## cubic TaNiRa2O6 (Fm-3m, cubic)
r²SCAN+U results
magnetisation: 0.084 T
spin polarisation at Fermi level: 100 %

## tetragonal MnCs2I2Br4 (I4/mmm, tetragonal)
r²SCAN+U+rVV10 results
magnetisation: 0.11 T